Simulation summary

At the r²SCAN level, the (100) face of cubic perovskite CrO3Sr in Pm-3m (SrO termination above CrO2) shows a vacuum work function of 2.70 eV. According to r²SCAN, the (110) face of Fe3MgO12Sr4 in Im-3m (half a plane of O termination above half a plane of O and Sr2MgFeO2) has a vacuum work function of 5.71 eV. At the r²SCAN level, the (001) face of Cu3Ni in Cmmm (half a plane of NiCu termination above 2 Cu) shows a vacuum work function of 4.50 eV. At the r²SCAN level, the (001) face of Fe4P2Zr in P42/mnm (Fe4P2Zr termination above Fe4P2Zr) shows a vacuum work function of 4.22 eV. At the r²SCAN level, the (111) face of C2CoYb in Amm2 (C termination above C and Yb) shows a vacuum work function of 3.93 eV. According to r²SCAN, the (101) face of NiPd2 in I4/mmm (half a plane of Ni termination above Pd) has a vacuum work function of 4.61 eV. At the r2SCAN+rVV10 level, the (011) surface of SrS3 in Aea2 (ending in Sr over 2 S) shows a vacuum work function of 4.30 eV. At the r²SCAN level, the (210) face of AlC4Ti3 in Pm-3m (half a plane of Ti2C2 termination above TiAlC2) shows a vacuum work function of 4.45 eV. At the r²SCAN level, the (10-12) face of GeLa2Ni2Si in P-6m2 (NiGe termination above 2 La) shows a vacuum work function of 3.51 eV. According to r²SCAN, the (001) surface of IrAl4Ge in I41/amd (ending in half a plane of IrGe over 4 Al) has a vacuum work function of 4.28 eV. At the r²SCAN level, the (10-11) face of Al3Ba10Ge7 in P63/mcm (AlGe termination above Ba) shows a vacuum work function of 2.56 eV. According to r²SCAN, the (103) face of Fe2Si2Y in I4/mmm (Fe termination above Si) has a vacuum work function of 3.90 eV. According to r²SCAN, the (111) face of Heusler AlCu2Hf in Fm-3m (Cu termination above Al) has a vacuum work function of 3.67 eV. At the r²SCAN level, the (01-11) face of Al2NbO9Sr3 in P-3m1 (Sr3O3 termination above Al2NbO6) shows a vacuum work function of 3.94 eV. According to r²SCAN, the (110) face of fcc Au (Au termination above Au) has a vacuum work function of 4.92 eV. In the lab, the (110) surface of Au (Fm-3m) shows a work function of 5.2 eV (fcc, single crystal, (110) face). According to r²SCAN, the (0001) face of BSi3Ti5 in P63/mcm (half a plane of Ti2B termination above Ti3Si3) has a vacuum work function of 3.41 eV.